First-principles data

We ran a collision-limit estimate on PBE0-D3(BJ) on the gas-phase reaction Sb(NCO)3 → Sb(NCO)2 + NCO (remark: not checked against measurements) and found that its log10 of the upper limit to the high-pressure-limit rate constant (s⁻¹) at 200 °C is -17.7, its log10 of the upper limit to the high-pressure-limit rate constant (s⁻¹) at 300 °C is -11.4 and its log10 of the upper limit to the high-pressure-limit rate constant (s⁻¹) at 400 °C is -7.0.

When the gas-phase reaction Mg(acnac)2 → Mg(acnac) + acnac (acnac: 4-methylamino-3-penten-2-onato) is calculated with a collision-limit estimate on PBE0-D3(BJ) (remark: not checked against measurements), the log10 of the upper limit to the high-pressure-limit rate constant (s⁻¹) at 200 °C is -31.5, the log10 of the upper limit to the high-pressure-limit rate constant (s⁻¹) at 300 °C is -22.4 and the log10 of the upper limit to the high-pressure-limit rate constant (s⁻¹) at 400 °C is -16.0.

We ran a collision-limit estimate on ωB97M-V//PBE0-D3(BJ) on the gas-phase reaction InF3(NHMe2) → InF3 + HNMe2 (remark: not checked against measurements) and found that its log10 of the upper limit to the high-pressure-limit rate constant (s⁻¹) at 200 °C is 0.4, its log10 of the upper limit to the high-pressure-limit rate constant (s⁻¹) at 300 °C is 3.4 and its log10 of the upper limit to the high-pressure-limit rate constant (s⁻¹) at 400 °C is 5.6.

We ran a collision-limit estimate on ωB97M-V//PBE0-D3(BJ) on the gas-phase reaction SiMe3(NHiPr) → SiMe3 + NHiPr (remark: not checked against measurements) and found that its log10 of the upper limit to the high-pressure-limit rate constant (s⁻¹) at 200 °C is -28.4, its log10 of the upper limit to the high-pressure-limit rate constant (s⁻¹) at 300 °C is -20.0 and its log10 of the upper limit to the high-pressure-limit rate constant (s⁻¹) at 400 °C is -14.1.

When the gas-phase reaction Si(GeH3)F3 → SiF3 + GeH3 is calculated with a collision-limit estimate on CCSD(T)//PBE0-D3(BJ) (remark: not checked against measurements), the log10 of the upper limit to the high-pressure-limit rate constant (s⁻¹) at 200 °C is -18.5, the log10 of the upper limit to the high-pressure-limit rate constant (s⁻¹) at 300 °C is -12.1 and the log10 of the upper limit to the high-pressure-limit rate constant (s⁻¹) at 400 °C is -7.6.

We ran a collision-limit estimate on CCSD(T)//PBE0-D3(BJ) on the gas-phase reaction SeHBr → SeH + Br (remark: not checked against measurements) and found that its log10 of the upper limit to the high-pressure-limit rate constant (s⁻¹) at 200 °C is -6.9, its log10 of the upper limit to the high-pressure-limit rate constant (s⁻¹) at 300 °C is -3.1 and its log10 of the upper limit to the high-pressure-limit rate constant (s⁻¹) at 400 °C is -0.4.

When the gas-phase reaction TaCl4(OtBu) → TaCl3(OtBu) + Cl is calculated with a collision-limit estimate on r2SCAN-D4//PBE0-D3(BJ) (remark: not checked against measurements), the log10 of the upper limit to the high-pressure-limit rate constant (s⁻¹) at 200 °C is -25.0, the log10 of the upper limit to the high-pressure-limit rate constant (s⁻¹) at 300 °C is -17.6 and the log10 of the upper limit to the high-pressure-limit rate constant (s⁻¹) at 400 °C is -12.4.

We ran a collision-limit estimate on ωB97M-V//PBE0-D3(BJ) on the gas-phase reaction Si(vinyl)(NMe2)3 → Si(NMe2)3 + vinyl (remark: not checked against measurements) and found that its log10 of the upper limit to the high-pressure-limit rate constant (s⁻¹) at 200 °C is -27.6, its log10 of the upper limit to the high-pressure-limit rate constant (s⁻¹) at 300 °C is -19.3 and its log10 of the upper limit to the high-pressure-limit rate constant (s⁻¹) at 400 °C is -13.5.

We ran a collision-limit estimate on ωB97M(2)//PBE0-D3(BJ) on the gas-phase reaction Hf(iBu)(OMe)3 → Hf(OMe)3 + iBu (remark: not checked against measurements) and found that its log10 of the upper limit to the high-pressure-limit rate constant (s⁻¹) at 200 °C is -12.3, its log10 of the upper limit to the high-pressure-limit rate constant (s⁻¹) at 300 °C is -6.3 and its log10 of the upper limit to the high-pressure-limit rate constant (s⁻¹) at 400 °C is -2.0.

When the gas-phase reaction SiEt2 → SiEt + Et is calculated with a collision-limit estimate on r2SCAN-D4//PBE0-D3(BJ) (remark: not checked against measurements), the log10 of the upper limit to the high-pressure-limit rate constant (s⁻¹) at 200 °C is -9.8, the log10 of the upper limit to the high-pressure-limit rate constant (s⁻¹) at 300 °C is -4.6 and the log10 of the upper limit to the high-pressure-limit rate constant (s⁻¹) at 400 °C is -1.0.

We ran a collision-limit estimate on CCSD(T)//PBE0-D3(BJ) on the gas-phase reaction InMe2(NHiPr) → InMe2 + NHiPr (remark: not checked against measurements) and found that its log10 of the upper limit to the high-pressure-limit rate constant (s⁻¹) at 200 °C is -13.2, its log10 of the upper limit to the high-pressure-limit rate constant (s⁻¹) at 300 °C is -7.4 and its log10 of the upper limit to the high-pressure-limit rate constant (s⁻¹) at 400 °C is -3.3.

We ran a collision-limit estimate on r2SCAN-D4//PBE0-D3(BJ) on the gas-phase reaction Rh(C5Me5)(cod) → Rh(cod) + C5Me5 (cod: 1,5-cyclooctadiene) (remark: not checked against measurements) and found that its log10 of the upper limit to the high-pressure-limit rate constant (s⁻¹) at 200 °C is -19.2, its log10 of the upper limit to the high-pressure-limit rate constant (s⁻¹) at 300 °C is -12.0 and its log10 of the upper limit to the high-pressure-limit rate constant (s⁻¹) at 400 °C is -7.1.

We ran a collision-limit estimate on ωB97M(2)//PBE0-D3(BJ) on the gas-phase reaction Y(OSiMe3)3 → Y(OSiMe3)2 + OSiMe3 (remark: not checked against measurements) and found that its log10 of the upper limit to the high-pressure-limit rate constant (s⁻¹) at 200 °C is -41.1, its log10 of the upper limit to the high-pressure-limit rate constant (s⁻¹) at 300 °C is -30.7 and its log10 of the upper limit to the high-pressure-limit rate constant (s⁻¹) at 400 °C is -23.5.

When the gas-phase reaction SnH3(vinyl) → SnH3 + vinyl is calculated with a collision-limit estimate on ωB97M(2)//PBE0-D3(BJ) (remark: not checked against measurements), the log10 of the upper limit to the high-pressure-limit rate constant (s⁻¹) at 200 °C is -17.2, the log10 of the upper limit to the high-pressure-limit rate constant (s⁻¹) at 300 °C is -11.0 and the log10 of the upper limit to the high-pressure-limit rate constant (s⁻¹) at 400 °C is -6.7.

When the gas-phase reaction Cd(OEt)2 → Cd(OEt) + OEt is calculated with a collision-limit estimate on CCSD(T)//PBE0-D3(BJ) (remark: not checked against measurements), the log10 of the upper limit to the high-pressure-limit rate constant (s⁻¹) at 200 °C is -11.9, the log10 of the upper limit to the high-pressure-limit rate constant (s⁻¹) at 300 °C is -6.2 and the log10 of the upper limit to the high-pressure-limit rate constant (s⁻¹) at 400 °C is -2.3.

When the gas-phase reaction Cr(acac)3 → Cr(acac)2 + acac (acac: acetylacetonato) is calculated with a collision-limit estimate on PBE0-D3(BJ) (remark: not checked against measurements), the log10 of the upper limit to the high-pressure-limit rate constant (s⁻¹) at 200 °C is -12.2, the log10 of the upper limit to the high-pressure-limit rate constant (s⁻¹) at 300 °C is -6.3 and the log10 of the upper limit to the high-pressure-limit rate constant (s⁻¹) at 400 °C is -2.1.